amorphous oxide with a metal composition of In:Ga:Zn = 2:1:1, O atom (bonded to 1 In, 1 Ga and 2 Zn; 3.26 Å from the defect) at an O vacancy with one H 2.6 Å away (charge -1; as H on metal; the missing O was bonded to 2 In and 2 Zn; the metals nearest to the vacant site are Zn at 1.6 Å, In at 1.9 Å, In at 2.1 Å, Zn at 2.5 Å and Zn at 3.5 Å)
functional: LAK on r²SCAN geometries
remark: such values missed their lab check; a learned potential made the glass; metals trap two of the electrons, and in HSE06 such forms are almost never as stable as charge +1
quadrupole coupling C_Q of ¹⁷O: -1.35 MHz

unmodified RuAl (110) surface, ordered monolayer of the alkyne C8H6 (R-C≡CH → RCC* + ½ H2, R = phenyl)
functional: optB88-vdW on rev-vdW-DF2 geometries
remark: not checked against measurements; r2SCAN+rVV10's magnetism here may be an artefact; a small difference, which magnifies errors
reaction energy per added molecule (on going from 3.19 to 3.99 per nm², negative if favourable): -2.9 eV

amorphous oxide with a metal composition of In:Ga:Zn = 10:1:1, O atom (neighbours Zn at 2.12 Å (which has 5 O), In at 2.13 Å (6 O), In at 2.14 Å (6 O), In at 2.26 Å (4 O); 3.0 Å from the defect) at an O vacancy holding one H (charge -1; as H on metal; the missing O was bonded to 4 In; nearest metals In at 2.0 Å, In at 2.4 Å, Zn at 2.6 Å, In at 2.8 Å and In at 2.8 Å)
functional: HSE06 ΔSCF on r²SCAN geometries
remark: not checked against measurements; a learned potential made the glass; it may ionize in a larger cell; metals trap two of the electrons, and in HSE06 such forms are almost never as stable as charge +1; includes a lasting rearrangement of the glass; without the cell's charged background, about 0.2 eV higher per unit of positive charge
core-level O 1s binding-energy shift (relative to its element's mean in the defect-free film): 0.08 eV

niobium metal in Im-3m, under (110)[1-10] shear, all other stress components relaxed
functional: r2SCAN meta-GGA
remark: past the first instability in r2SCAN
shortest Nb-Nb distance (among the unstrained crystal's neighbours, at the highest stress): 2.78 Å
longest Nb-Nb distance (among the unstrained crystal's neighbours, at the highest stress): 3.66 Å

amorphous Ga-Zn oxide (Ga:Zn = 2:1), Zn atom (bonded to 4 O; 2.96 Å from the defect) at interstitial H (charge -1; as H on metal; nearest metals Ga at 1.6 Å, Zn at 2.5 Å, Zn at 3.0 Å, Zn at 3.1 Å and Zn at 3.2 Å)
functional: HSE06 on r²SCAN geometries
remark: such values missed their lab check; a learned potential made the glass; usually not the lowest form at this charge
quadrupole coupling C_Q of ⁶⁷Zn: 23.6 MHz

Ru(0001) (clean), band of the wag of CH2 bonded to N and Ru (mixed with the rock of CH3 bonded to N; one mode per cell) at the reacting site after the step NMe2* → MeN=CH2* + H* (earlier: NMe2 is adsorbed alone), 1.0 nm² surface cell
functional: DFT (PBEsol)
remark: such values missed their lab check in r2SCAN+rVV10; the product may have lower forms
harmonic wavenumber: 1016 cm-1

ZrO2, o-phase, Pbca, antipolar, ε_xx = ε_yy = -1% referred to the polar phase's (101) plane, this phase's own lowest-energy orientation
functional: DFT (PBEsol)
remark: not checked against measurements
energy relative to the polar Pca21 film: -14.9 meV per formula unit

IrAl in Pm-3m, Bi replacing Ir
functional: RPBE on r²SCAN geometries
remark: not checked against measurements; may not be converged with the cell's size
solution energy (against bulk Bi and bulk Ir): 6.09 eV

a shorted capacitor of wurtzite Al0.67Sc0.33N (0001) between Ru(0001) electrodes, 8 cation planes thick, ordered alloy with zigzag chains of the rarer cation, hcp Ru strained to fit the film, abrupt single-domain model, with 1 N added for each outermost cation at its top interface, polarized toward the top interface
functional: r²SCAN+rVV10
remark: not checked against measurements; includes any change in the interface's reconstruction
energy change from the stoichiometric interface (relative to N2 at 0 K, uncorrected): -1.03 eV per N added

Mo in Im-3m, F-F pair (F off-centre on a vacant Mo site), 108-site supercell, 2.30 Å apart, on lattice sites 3.15 Å apart, sharing 2 host neighbours, one F beside 4 Mo, one F beside 5 Mo
functional: PBEsol on rescaled r²SCAN geometries
remark: the same calculation in r2SCAN missed its lab check on indium's pairs in Cu and Ag; may include binding to the vacancy beside F; the interaction reaches far, so further shells and periodic images may matter
binding energy (positive if they attract): 1.443 eV

wurtzite aluminium nitride in P6_3mc, Ti-on-Al substitution neighboring a Zr-on-Al substitution (Ti_Al–Zr_Al), charge -1, spin 1/2, about Cs symmetry, nucleus: Zr with 5 N at 2.09 to 2.59 Å, part of the defect and with the most spin
functional: HSE06 hybrid DFT
remark: hardly checked against measurements for such a metal; the ground state is unsure; much of the isotropic part may be the PAW potential's error; the isotropic part is numerically unsure by about 3 MHz; the orbital term is left out, and may be large; the isotropic part lacks core polarization
principal ⁹¹Zr hyperfine value (smallest in size): 26.3 MHz
principal ⁹¹Zr hyperfine value (middle in size): 31.1 MHz
principal ⁹¹Zr hyperfine value (largest in size): 45.9 MHz

protonolysis reaction WBr3F2(g) + HF(g) → WBr2F3(g) + HBr(g)
functional: ωB97M-V//ωB97X-D3(BJ)
Eckart tunneling factor at the highest transition state (100 °C): 1
Eckart tunneling factor at the highest transition state (200 °C): 1
Eckart tunneling factor at the highest transition state (300 °C): 1
Eckart tunneling factor at the highest transition state (400 °C): 1

reactant complex of the gas-phase ligand exchange Ni(acac)2 + Al(CH3)3 → Ni(acac)(CH3) + Al(acac)(CH3)2, triplet; acac: acetylacetonate
functional: ωB97X-D3(BJ)
Al-O distance (bond that the reaction forms): 1.89 Å
Al-O Mayer bond order (bond that the reaction forms): 0.51

zinc-blende CdTe in F-43m, Cr on Cd's site, net spin 3 μB at charge +1 and 4 μB at charge 0
functional: DD-r²SCAN
transition level above valence band (+1/0): 0.23 eV
transition level below conduction band (+1/0): 1.56 eV

tin-doped wurtzite ZnO (2.08% of the cation sites) with 2.08% compensating cation vacancies, zero stress, one Zn46SnO48 special quasirandom structure (SQS), single-domain
functional: DFT-LDA
remark: not checked against measurements; the gap is narrow, which makes responses unsure
elastic constant C11: 206 GPa
elastic constant C12: 130 GPa
elastic constant C13: 112 GPa
elastic constant C33: 206 GPa
elastic constant C44: 37 GPa

Si2N2O in Cmc21, F on O's site next to P on Si's site, charge -1, spin 1/2, about C1 symmetry, nucleus: Si with 1 O at 1.62 Å, 3 N at 1.71 to 1.74 Å and 1 P at 2.49 Å, 2.49 Å from the atom with the most spin
functional: HSE06 hybrid DFT
remark: this charge is never the stable one; the isotropic part lacks core polarization
principal ²⁹Si hyperfine value (smallest in size): -8.04 MHz
principal ²⁹Si hyperfine value (middle in size): 11.6 MHz
principal ²⁹Si hyperfine value (largest in size): 12.3 MHz

zinc-blende gallium(III) arsenide, Hf-on-Ga substitution (Hf_Ga), charge-neutral paramagnetic centers with 1 unpaired electron, N_def = 1×10^20 cm^-3
functional: HSE06 (partly with r²SCAN force constants) + T-matrix and Boltzmann transport
remark: the same calculation in r2SCAN missed its lab check; leaves out scattering by the defect's spin or reorientation; from a small supercell, whose images affect the defect strongly; the force constants are rough
mean phonon-defect scattering rate from the force-constant change alone (0.5 THz): 0.12 ns⁻¹
mean phonon-defect scattering rate from the force-constant change alone (1 THz): 2.2 ns⁻¹
mean phonon-defect scattering rate from the force-constant change alone (1.5 THz): 15 ns⁻¹
mean phonon-defect scattering rate from the force-constant change alone (2 THz): 61 ns⁻¹
mean phonon-defect scattering rate from the force-constant change alone (3 THz): 44 ns⁻¹
mean phonon-defect scattering rate from the force-constant change alone (4 THz): 3.4 ns⁻¹

m-hafnium dioxide, Ca-on-Hf substitution neighboring a S-on-O substitution (Ca_Hf–S_O), charge -1, spin 1/2, on the O site with 3 Hf at a mean 2.08 Å, about C1 symmetry, nucleus: O with 3 Hf at 2.08 to 2.15 Å, 2.57 Å from the atom with the most spin
functional: HSE06 hybrid DFT
remark: this charge is never the stable one
principal ¹⁷O hyperfine value (smallest in size): -2.31 MHz
principal ¹⁷O hyperfine value (middle in size): -2.58 MHz
principal ¹⁷O hyperfine value (largest in size): -17.2 MHz
core-polarization part of the isotropic ¹⁷O hyperfine coupling: 3.82 MHz

individual Cl atom on the (100) surface of Rh
functional: r²SCAN+rVV10
remark: the program warned about an electronic state
distance to the nearest Rh atom (at the easiest hop's saddle): 2.35 Å
height above the clean surface's outermost atom (at the easiest hop's saddle): 1.95 Å
Bader charge (at the easiest hop's saddle): -0.44 e
magnitude of its Hirshfeld spin moment (at the easiest hop's saddle): 0.00 μB

fluorinated anatase TiO2(101), with 5.2 terminal F and 5.2 bridging F per nm², surface Ti atom (bonded to F and 4 O, and to O of the adsorbate; 1.8 Å below the adsorbate-free surface's top heavy atom) beside reacted MoO2Cl2 (turned into Cl2FMoO2 (with F from the slab, on F and Ti)), coverage 0.86 per nm²
functional: HSE06 ΔSCF on r²SCAN+rVV10 geometries
remark: its lab check passed, but had no case like this; its calibration, in a metal, may not carry over; other products may be lower; less sure, as electrons probably drifted into a level that the hole pulls down; functionals disagree widely; less sure for a transition metal in a compound
core-level Ti 2p3/2 binding energy (from the vacuum level of the adsorbate-free surface, calibrated to one measured line): 465.88 eV

copper dialuminide in I4/mcm, H interstitial defect neighboring an Al vacancy (H_i–V_Al)
functional: r²SCAN + defect scattering theory
remark: not checked against measurements
residual resistivity in the dilute limit (averaged over directions): 8.16 μΩ cm per at.%
residual resistivity in the dilute limit (along a): 8.62 μΩ cm per at.%
residual resistivity in the dilute limit (along c): 7.22 μΩ cm per at.%

W at the Σ17(410)[001] STGB in fcc Cu, one impurity atom per 0.79 nm²
functional: r2SCAN meta-GGA
remark: only its sign was checked against measurements
Rice-Wang change in the work of separation per solute atom (negative if embrittling) (solute at its most stable site on either fracture surface): 0.28 eV
change in the work of separation per area (solute at its most stable site on either fracture surface): 0.06 J/m²

precursor complex for gas-phase oxidative addition, Rh(Me-amd)(CO) + HF → RhH(Me-amd)F(CO), singlet; Me-amd: N,N'-dimethylacetamidinate
functional: PW6B95-D3(BJ)//ωB97X-D3(BJ)
remark: not checked against measurements
enthalpy at 298 K relative to the separated reactants: -36.7 kJ/mol

α-aluminium oxide, La-on-Al substitution neighboring a La-on-Al substitution (La_Al–La_Al), ground-state configuration in each charge state
functional: HSE06 hybrid DFT
remark: the supercell may bias an open shell's anisotropy; not checked against measurements
slope of the formation energy with tensile biaxial strain in the (001) plane (charge -1, Fermi level at the valence band top): -1307 meV/%
slope of the formation energy with tensile strain under uniaxial stress along [100] (charge -1, Fermi level at the valence band top, minimum over orientations): -503 meV/%
slope of the formation energy with tensile strain under uniaxial stress along [100] (charge -1, Fermi level at the valence band top, maximum over orientations): -423 meV/%

amorphous In-Ga-O with In:Ga = 1:5, Ga atom (bonded to 5 O at 1.85 to 2.12 Å), pristine structure from quench run 3
functional: r²SCAN with semicore states
remark: such values missed their lab check; a learned potential made the glass; the sign means little, as η is near 1
quadrupole coupling C_Q of ⁷¹Ga: 16.7 MHz

Ni2Al3 in P-3m1, Ag on Ni's site
functional: optB86b-vdW on r²SCAN geometries
remark: not checked against measurements
solution energy (against bulk Ag and bulk Ni): 1.67 eV

zircon (ZrSiO4), N-on-O substitution neighboring an O vacancy (N_O–V_O), charge +2, spin 1/2, about Cs symmetry, nucleus: O with 1 Si at 1.63 Å and 2 Zr at 2.10 to 2.37 Å, 2.94 Å from the atom with the most spin, mean of 2 alike
functional: HSE06 hybrid DFT
net p spin on the atom (in its PAW sphere): 0.011 electrons

Si28B6P4O75 glass (a borophosphosilicate with Si, B and P in the atomic proportions 14:3:2), reaction B-O + CH3OH → B-OCH3 + H-O of one molecule with one B-O bond, for one 1.37 Å B–O bond chosen for a low-energy transition state, attacked B bonded to 3 O, leaving O bonded to 1 B and 1 Si with a bond angle of 125°
functional: PBE0-D3(BJ) on r²SCAN+rVV10 geometries
remark: the glass is a bond-switching model
calculated gap of the cell at Γ (before the molecule comes): 7.73 eV
calculated gap of the cell at Γ (with the molecule beside it, before it reacts): 7.74 eV
calculated gap of the cell at Γ (at the transition state): 7.80 eV
calculated gap of the cell at Γ (in the product): 7.47 eV

platinum dialuminide in Fm-3m, unsupported (110) film with a thickness of 0.83 nm, made, 4-atomic-layer-thick film
functional: RPBE on rescaled r²SCAN geometries
remark: this method missed its lab check on elements' work functions
work function: 4.36 eV

O interstitial (O_i) near the interface, o-Hf0.5Zr0.5O2(100) on a-SiO2, 1.2 Å into the amorphous SiO2 from interface 1, bonded to 1 O + 1 Si at charge +2, bonded to 1 Hf + 1 Si at charge -2, Fermi level at the VBM of orthorhombic Hf0.5Zr0.5O2, against O2 molecules
functional: HISS
remark: one site in one model; not checked against measurements
formation energy (charge 0): 0.94 eV
formation energy (charge -1): 4.21 eV

SiCl2 adsorbate on Si-terminated Mo3Si(110) bearing 8.9 C atoms nm⁻², supercell area of 1.35 nm²
functional: optB88-vdW//rev-vdW-DF2
remark: the same calculation in rev-vdW-DF2 missed its lab check on clean surfaces; the surface itself rearranges; an adsorbed state may be short-lived; may include a further rebuilding of the surface
adsorption energy (negative if bound): -1.97 eV
change in adsorption energy from the clean surface (positive if weaker): 0.36 eV

unmodified iridium (111), ordered monolayer of the carboxylic acid C13H10O2 (R-COOH → RCOO* + ½ H2, R = biphenyl-4-yl), Γ = 4.49 molecules nm⁻², 2/cell
functional: BEEF-vdW on rev-vdW-DF2 geometries
remark: not checked against measurements; a thicker slab probably binds a little more strongly
reaction energy per molecule (from the uncoated surface and the gas, negative if favourable): -0.88 eV